First-principles data

compound	symmetry	case	method	remark	result
Al4Pt2Cr	R-3m	-	PBEsol+DMFT	-	largest persistent d-electron local moment in the paramagnet 3.106 μ_B; largest instantaneous d-shell moment m_inst 3.399 μ_B
vanadium digermanide	Fddd	-	PBEsol+DMFT	-	largest persistent d-electron local moment in the paramagnet 0.356 μ_B; largest instantaneous d-shell moment m_inst 1.922 μ_B; quasiparticle mass enhancement 1.322
AlInCo4Ti2	P4/mmm	-	PBEsol+DMFT	-	largest persistent d-electron local moment in the paramagnet 0.319 μ_B; largest instantaneous d-shell moment m_inst 1.613 μ_B; quasiparticle mass enhancement 1.613
Pb5GaMn6Zr	P-6m2	-	PBEsol+DMFT	not the ground state	largest persistent d-electron local moment in the paramagnet 3.488 μ_B; largest instantaneous d-shell moment m_inst 3.647 μ_B
AlTiSe3	Pnma	-	PBEsol+DMFT	-	largest persistent d-electron local moment in the paramagnet 0.863 μ_B; largest instantaneous d-shell moment m_inst 1.579 μ_B; quasiparticle mass enhancement 2.251
AlCuAg2Se4	I-4	+3.6% strain along [001], no Poisson relaxation	PBEsol+DMFT	-	largest persistent d-electron local moment in the paramagnet 0.025 μ_B; largest instantaneous d-shell moment m_inst 0.398 μ_B; quasiparticle mass enhancement 1.004
Fe5Co	Amm2	+1.6% [100] uniaxial strain	PBEsol+DMFT	-	largest persistent d-electron local moment in the paramagnet 0.554 μ_B; largest instantaneous d-shell moment m_inst 1.925 μ_B; quasiparticle mass enhancement 1.640
Pd5Pt2Cr3	P4/mmm	-	PBEsol+DMFT	-	largest persistent d-electron local moment in the paramagnet 3.673 μ_B; largest instantaneous d-shell moment m_inst 3.882 μ_B
VTiAs	P-62m	at the lattice parameters of TiCrAs	PBEsol+DMFT	-	largest persistent d-electron local moment in the paramagnet 0.640 μ_B; largest instantaneous d-shell moment m_inst 1.978 μ_B; quasiparticle mass enhancement 1.492
ScCr2AlO6	R3	-	PBEsol+DMFT	-	largest persistent d-electron local moment in the paramagnet 2.913 μ_B; largest instantaneous d-shell moment m_inst 3.057 μ_B
Co4Ir4Si3Ge	Pm	-	PBEsol+DMFT	-	largest persistent d-electron local moment in the paramagnet 0.425 μ_B; largest instantaneous d-shell moment m_inst 1.460 μ_B; quasiparticle mass enhancement 1.564
B11 AuTi	P4/nmm	(110) biaxial strain, ε = -3%	PBEsol+DMFT	-	largest persistent d-electron local moment in the paramagnet 0.126 μ_B; largest instantaneous d-shell moment m_inst 1.657 μ_B; quasiparticle mass enhancement 1.146